Simulation summary

B3LYP-D4/C-PCM with no outer waters gives aqueous-phase [Fe(C4H5O6)(H2O)4]+ (octahedral, quintet, ligand bound by 1 alcohol OH and 1 carboxyl O, protonated at alcohol O, carboxyl O and coordinated alcohol O; ligand, in any protonation state: L-tartrate) a length of the bond between Fe and the carboxyl O of the ligand of 2.047 Å, an interatomic distance between Fe and the ligand's alcohol OH of 2.230 Å, a shortest Fe–OH2 bond length of 2.141 Å and a longest Fe–water bond distance of 2.193 Å.